- wurtzite Al0.86Sc0.14N(0001) capacitor with shorted MoSi2(110) electrodes, 8 cation planes thick, ordered alloy with zigzag chains of the rarer cation, tetragonal MoSi2 strained to fit the film, abrupt single-domain model, planes counted from the interface that the polarization points away from: r2SCAN+rVV10 (remark: not checked against measurements; the electrode is strained by up to 7.5%; an electrode reconstructed) Fermi-level density of states of cation layer 1 0.013 per eV per cation, Fermi-level density of states of cation layer 2 0.0013 per eV per cation, Fermi-level density of states of cation layer 3 0.00013 per eV per cation, Fermi-level density of states of cation layer 4 3.6e-05 per eV per cation, Fermi-level density of states of cation layer 5 0.00017 per eV per cation, Fermi-level density of states of cation layer 6 0.00077 per eV per cation
- BN (space group F-43m), Mg on B's site, charge +1, spin 1, about C3v symmetry, nucleus: Mg with 4 N at 1.82 to 1.85 Å, part of the defect, 1.85 Å from the atom with the most spin: PBEsol on HSE06 geometries (remark: probably depends on the cell's size) ²⁵Mg NQCC -9.63 MHz, spin-up minus spin-down electron count in the atom's Voronoi cell 0.036 electrons
- hexagonal GeO2, F-F pair (F_O–F_O), charge +1, spin 1/2, about C1 symmetry, nucleus: F with 1 Ge at 1.79 Å, part of the defect, 2.18 Å from the atom with the most spin: r2SCAN on HSE06 geometries (remark: this charge is never the stable one) spin-up minus spin-down electron count in the atom's Voronoi cell 0.102 electrons
- Nb at the fcc Rh Σ5 (210)[001] symmetric tilt GB, substitutional at the most open Rh site, one solute per 0.81 nm²: DFT-r2SCAN (remark: this method missed its lab check) energy of the segregated solute minus that of the solute on a substitutional site in bulk Rh 0.05 eV
- Si2N2O (space group Cmc21), B on Si's site, net spin 2 μB at charge +1 and 1 μB at charge 0: HISS (remark: such values missed their lab check) spectral width of the emission at T = 0 K (e⁻ capture, initial q = +1) 0.75 eV
- Ge(110) surface with all other surface sites capped by H, reaction SiH2CH3* + H* → SiH2* + CH4(g) (elimination from an adsorbed fragment; the group's CH3 leaves with the other site's H) at two bonded surface atoms (Ge-SiH2CH3 and Ge-H), surface cell area 1.36 nm²: RPBE//r2SCAN+rVV10 (remark: not checked against measurements; other bonds change too) net reaction energy to the desorbed, separated products 0.76 eV, reaction energy to the adsorbed products, before desorption 0.84 eV, E_des of the gaseous product -0.08 eV
- HfO2 (tetragonal, P42/nmc) with 6.25% of the anions replaced by S, fully relaxed Hf32O60S4 supercell: r2SCAN+rVV10 (remark: the tetragonal cell is distorted, and is tetragonal only on average) average Bader charge of Hf 2.70 e, average Bader charge of O -1.36 e, average Bader charge of S -1.17 e
- amorphous Ga-Zn oxide (Ga:Zn = 2:1), Ga atom (bonded to 4 O; 2.71 Å from the defect) at interstitial H (charge -1; as a hydroxyl; nearest metals Ga at 2.5 Å, Zn at 2.5 Å, Ga at 2.5 Å, Ga at 2.7 Å and Ga at 2.8 Å): DFT-r2SCAN (remark: such values missed their lab check; a learned potential made the glass; metals trap two of the electrons) C_Q(⁷¹Ga) -13.8 MHz, asymmetry parameter of the nuclear quadrupole interaction 0.39
- m-ZrO2, N-Y pair (N_O–Y_Zr), charge -1, spin 1/2, on the O site with 4 Zr at a mean 2.21 Å, about C1 symmetry, nucleus: O with 3 Zr at 2.05 to 2.17 Å, 2.85 Å from the atom with the most spin: r2SCAN on HSE06 geometries (remark: this charge is never the stable one; in a test radical the isotropic part was over 25% off the all-electron value) ¹⁷O isotropic hyperfine coupling constant -8.20 MHz, uniaxial hyperfine constant b of the oxygen-17 nucleus (A∥ = a + 2b) -5.45 MHz
- bare Ta(110) slab, surface Ta atom (bonded to 10 Ta, and to Al of the adsorbate; level with the adsorbate-free surface's top heavy atom) beside reacted AlMe3 (split into C2H5Al (on Ta), H (on Ta) and CH3 (on Ta)), adsorbed at a surface density of 0.81 × 10¹⁴ per cm²: PBEsol ΔSCF on r2SCAN+rVV10 geometries (remark: its lab check passed, but had no case like this; other products may be lower) Ta 4f7/2 core-level binding energy relative to E_F (calibrated against one experimental peak) 21.67 eV, Ta 4f7/2 relative binding energy (substrate line set to zero) 0.10 eV
- single aluminum adatom on the (111) surface of TiN with a full monolayer of fluorine where the next nitrogen layer would be: rev-vdW-DF2 (remark: the same calculation in r2SCAN+rVV10 missed its lab check on metal adatoms; the adatom is metastable, as it's lower once it enters or rearranges the surface; an idealized termination) adatom adsorption energy E_ads (gas-phase atom as zero, negative if bound) -1.300 eV
- hexagonal La2O3 (space group P-3m1), F-vacancy pair (F_O–V_O), global-minimum configuration found for each charge state: DFT-r2SCAN (remark: the supercell may bias an open shell's anisotropy; not checked against measurements) strain derivative of the defect formation energy, dE_f/dε, for biaxial tension in the (001) plane, q = -1, E_F at the VBM -125 meV/%, strain sensitivity of the defect formation energy under [100] uniaxial tensile stress, signed minimum over orientations (q = -1, Fermi level at VBM) -32 meV/%, max ∂E_form/∂ε for [100] uniaxial stress, tension positive, maximum taken over orientations, charge state q = -1, ε_F = VBM -8 meV/%